Computed values

According to scalar-relativistic LDA, a free pair of neutral beryllium and argon atoms (lowest-lying state found, measured from the free-atom dissociation limit) (remark: not checked against measurements) has a two-body interaction energy at 0.7 Å separation of 96.49 eV, a two-body interaction energy at 0.8 Å separation of 65.04 eV, a two-body interaction energy at 0.9 Å separation of 43.05 eV, a two-body interaction energy at 1 Å separation of 28.05 eV, a two-body interaction energy at 1.1 Å separation of 18.19 eV and a two-body interaction energy at 1.2 Å separation of 11.86 eV.
According to HSE, the C_{N}-V_{N} complex in wurtzite AlN (charge-state-specific ground-state geometry) (remark: not checked against measurements) has a lowest diagonal component of the elastic dipole tensor in its principal axes, for charge state +1 and a Fermi level at the valence band edge (positive if it swells the crystal) of 6.7 eV, an intermediate principal value of the force dipole tensor (elastic dipole, positive for dilation of the crystal) in the +1 charge state, E_F at the valence band top of 6.8 eV and a largest principal elastic dipole component, q = +1, Fermi level referenced to and set at the VBM (positive sign for lattice dilation) of 10.8 eV.